Calculated properties

| Compound | Symmetry | Theory | Result |
|---|---|---|---|
| NpCuSe2 | P21/c, no. 14 | r2SCAN meta-GGA | Np magnetic moment 3.75 μ_B |
| CuFe2(P2O7)2 | P21/c | r²SCAN+U | hydrostatic pressure coefficient of the energy gap 18.9 meV/GPa; calculated change in band gap per unit volumetric strain -1.15 eV; log-log slope of magnetic moment versus volume 0.02; hydrostatic bulk modulus 60.6 GPa |
| Al2Pd9Nb | P4/mmm, no. 123 | r2SCAN meta-GGA | optical absorption per unit volume of a small spherical particle in water between 400 and 700 nm 11 μm²/μm³; optical absorption per unit volume of a small spherical particle in water between 700 and 1350 nm 2.8 μm²/μm³ |
| NaAcPo2 | R-3m | r²SCAN with spin–orbit coupling | spin splitting ΔE_VB 0.00 meV; α (VB spin splitting) 0.00 eV Å; spin splitting Δ_CB 0.00 meV; conduction-band spin-splitting coefficient α 0.00 eV Å |